DFT results

TiMoTe<sub>4</sub>, two-dimensional crystal, uniaxially strained by +2% along a shortest lattice vector, transverse dimensions unchanged / DFT (PBEsol) (remark: doubtful) / work function Φ: 5.02 eV
TiCrCo<sub>4</sub> (F-43m), ε<sub>biax</sub> = -0.75% in the (001) plane / DFT (PBE) / DOS within ~0.2 eV of E<sub>F</sub>: 1.450 states/eV per atom / spin polarization ratio near the Fermi energy: -9.99 % / largest single-site spin moment (m<sub>max</sub>): 2.384 μB / energy relative to the unstrained structure: 1.258 meV per atom / mean in-plane stress σ<sub>∥</sub> (positive = tensile): -1.876 GPa
ordered Sr<sub>0.5</sub>Ca<sub>0.5</sub>TiO<sub>3</sub> (I-42m), ε<sub>biax</sub> = -0.8% in the (001) plane / DFT (PBEsol) (remark: doubtful) / directionally averaged hole effective mass (harmonic mean): 1.196 m_e
ordered Si<sub>0.5</sub>Ge<sub>0.25</sub>Sn<sub>0.25</sub> (R3m), +0.8% uniaxial strain parallel to [1-100] / rSCAN / energy relative to the unstrained structure: 0.605 meV per atom / uniaxial stress (tension positive): 0.971 GPa
SrAg<sub>2</sub>ZrSn<sub>2</sub> (R3m), ε<sub>biax</sub> = -0.8% in the (0001) plane / DFT (PBEsol) / DOS within ~0.2 eV of E<sub>F</sub>: 0.200 states/eV per atom / energy relative to the unstrained structure: 1.256 meV per atom / mean in-plane stress σ<sub>∥</sub> (positive = tensile): -1.066 GPa
titanium dioxide (TiO<sub>2</sub>) (P4<sub>2</sub>/mnm), using the GeO<sub>2</sub> cell parameters / DFT (PBE) / mean nearest-neighbour distance: 1.918 Å / average distance from the Ti site to its 6 nearest neighbors: 1.919 Å
Ni4GeSi3 (R3) / DFT (PBEsol) (remark: without LO-TO splitting) / ω<sub>max</sub>(Γ): 372 cm-1
ordered Ga<sub>0.2</sub>Al<sub>0.8</sub>Sb (Cm), ε<sub>biax</sub> = +2.4% in the (100) plane / DFT (PBE) / effective mass of electrons: 0.05 m_e
Ba<sub>4</sub>P<sub>2</sub>FCl (C2/m), ε<sub>biax</sub> = -0.5% in the (010) plane / HSE06@PBE / calculated minimum vertical band gap: 1.787 eV
CsInS<sub>3</sub> (P2<sub>1</sub>/c) / DFT (PBEsol) / effective mass of electrons: 0.59 m_e
ordered AlP<sub>0.5</sub>As<sub>0.5</sub> (R3m), ε<sub>biax</sub> = -2.4% in the (0001) plane / GFN1-xTB (tight binding) / volume: 20.7 Å³/atom
ordered InP<sub>0.5</sub>As<sub>0.5</sub> (P-4m2) / DFT (PBEsol) / C44: 38.83 GPa / isotropic Poisson ratio (VRH): 0.292 / estimated Vickers hardness (empirical correlation): 4.432 GPa / longitudinal acoustic velocity (polycrystalline average): 4.378 km s⁻¹ / speed of sound (shear waves, polycrystal): 2.371 km s⁻¹ / Debye temperature from elastic wave velocities: 263.6 K
Sn<sub>2</sub>CSi<sub>5</sub> (Cmm2), -3% uniaxial strain parallel to [100] / DFT (PBEsol) / cell length a: 7.317 Å / unit-cell edge length b: 7.771 Å / lattice parameter c: 5.632 Å / mass density: 4.043 g/cc / mean nearest-neighbour distance: 2.185 Å / shortest center-to-vertex distance in the C coordination polyhedron: 1.955 Å
La<sub>2</sub>MnFeO<sub>6</sub> (R-3), -1% uniaxial strain parallel to [0001] / PET-OMat-S (machine-learned potential) (remark: not the ground state) / volume: 12.4 Å³/atom
TiV<sub>2</sub>NbO<sub>8</sub> (Immm) / CHGNet 0.3.0 (machine-learned potential) / volume: 11.0 Å³/atom
ordered W<sub>0.5</sub>Mo<sub>0.5</sub>S<sub>1.75</sub>Se<sub>0.25</sub> (Pm), ε<sub>biax</sub> = -1.6% in the (001) plane / r2SCAN+D3(BJ) / directionally averaged hole effective mass (harmonic mean): 0.807 m_e / energy relative to the unstrained structure: 9.036 meV per atom / mean in-plane stress σ<sub>∥</sub> (positive = tensile): -4.942 GPa